Crystal & System & Functional & Remark & Result \\
\hline
low-density non-crystalline InGaZnO4 (mass density 4.75 g/cm³) & O atom (bonded to 3 Ga; 2.95 Å from the defect) at an O vacancy holding one H (charge -1; as H on metal; the missing O was bonded to 1 Ga and 2 Zn; nearest metals Ga at 1.8 Å, Zn at 2.3 Å, Zn at 2.7 Å, In at 3.1 Å and Ga at 3.8 Å) & r2SCAN & such values missed their lab check; a learned potential made the glass; metals trap two of the electrons, and in HSE06 such forms are almost never as stable as charge +1 & quadrupole coupling C_Q of ¹⁷O 5.40 MHz; field-gradient asymmetry η 0.73 \\
baddeleyite-type hafnium dioxide & Ni in an interstitial position (Ni_i), charge +1, spin 1/2, about Ci symmetry, nucleus: Ni with 4 O at 1.98 to 1.99 Å and 2 Hf at 2.47 to 2.48 Å, part of the defect and with the most spin & HSE06 & transition-metal guests' couplings missed their lab check; much of the isotropic part may be the PAW potential's error; the orbital term is left out, and may be large & principal ⁶¹Ni hyperfine value (smallest in size) 36.5 MHz; principal ⁶¹Ni hyperfine value (middle in size) 48.2 MHz; principal ⁶¹Ni hyperfine value (largest in size) 299 MHz; core-polarization part of the isotropic ⁶¹Ni hyperfine coupling 84.1 MHz \\
gas-phase reaction GeMe3Cl → GeMe2Cl + Me & - & a collision-limit estimate on ωB97M-V//PBE0-D3(BJ) & not checked against measurements & log10 of an upper bound on the high-pressure rate constant in s⁻¹ (200 °C) -18.0; log10 of an upper bound on the high-pressure rate constant in s⁻¹ (300 °C) -11.6; log10 of an upper bound on the high-pressure rate constant in s⁻¹ (400 °C) -7.1 \\
reaction MoF* → Mo* + F* on Mo(321) precovered with 5.4 F per nm² & 1.11 nm² cell & harmonic transition-state theory on rev-vdW-DF2 & this method missed its lab check on clean surfaces' barriers; the layer rearranges into a higher form than its reference, and a lower one may exist; may be too fast, as any rise to the separated fragments isn't counted & log10 of the forward rate constant in s⁻¹ (200 °C) 5.5; log10 of the forward rate constant in s⁻¹ (300 °C) 6.7; log10 of the forward rate constant in s⁻¹ (400 °C) 7.5 \\